Simulation summary

[PBEsol] (110)-oriented β-cristobalite-type germanium dioxide surface in I-42d, no. 122, 9.0 Å thick film: conduction band minimum below the vacuum level = 6.0 eV
[vdW-DF2] (10-10)-oriented Y3NiIn3Sn2 surface in P-62m, no. 189, 6.5 Å thick film: computed band gap Eg = 0.0 eV
[HSE06] CaY2Al9 in R-3m, no. 166, Sr substituting for Y, 1/8 substitution: DOS within ~0.4 eV of EF = 0.372 states/eV per atom
[r²SCAN] MnPtPd2 in P4/mmm, no. 123: DOS within ~0.4 eV of EF = 0.758 states/eV per atom, spin polarisation of the electronic states near the Fermi level = -10.17 %, maximum local spin moment = 4.218 Bohr magnetons
[rVV10] hexagonal GST-147, Se substituting for Sb (site 1 of 2), 1/16 substitution: substitution energy E_sub = 1.1 eV
[SevenNet-0 (machine-learned potential)] Mg12Zn2InGa3 in P-6, no. 174: isotropic shear modulus μ (Hill approximation) = 9.60 GPa, Hill-averaged Young's modulus = 26.71 GPa, maximum zone-centre vibrational frequency of the computational cell = 222.3 cm^-1, energy relative to the composition-weighted average of Mg6ZnGa2 and Mg6ZnIn2 in their P-62m forms = 0.531 meV atom⁻¹, VRH Poisson's ratio = 0.391, longitudinal wave speed cL in a polycrystal = 4.013 km s⁻¹
[r²SCAN+rVV10] (001)-oriented Ir8Rh2Co surface in C2/m, no. 12, 11.6 Å thick film: DOS within ~0.2 eV of EF = 1.120 states/eV per atom, spin polarisation of the electronic states near the Fermi level = -7.11 %, maximum local spin moment = 2.030 Bohr magnetons
[PBEsol] RuRhCoAl3 in P3m1, no. 156: bulk elastic modulus = 209 GPa
[TASK] SnPt3S8, 2D sheet: conduction band minimum below the vacuum level = 4.5 eV
[HSE06] (001)-oriented Si3C surface in Cmcm, no. 63, 5.0 Å thick film: DOS within ~0.2 eV of EF = 0.308 states/eV per atom
[r²SCAN] Cd5ZnS5Se in Cm, no. 8, As substituting for S (site 1 of 5), with 10% arsenic: a = 15.36 Å, unit cell dimension b = 4.070 Å, c-axis lattice parameter = 9.983 Å, average of the 4 shortest interatomic distances from the doping site = 2.549 Å, relative change in volume per atom = 0.917 %
[PBEsol] wurtzite ZnO in P63mc, H substituting for O, 1 in 24: substitution energy E_sub = 4.1 eV